Calculated properties

Formula & Space group & Case & Functional & Work function [eV] \\
\hline
Fe5Ni7 & P4/mmm & (113) surface & r²SCAN & 4.95 \\
Nb2FeB2 & P4/mbm & (201) surface & r²SCAN & 4.37 \\
PrNiHg & Cmcm, no. 63 & (111) surface plane, no spin & r²SCAN & 3.41 \\
Mo3Si4 & I4/mmm, no. 139 & (107) surface plane & r²SCAN & 4.62 \\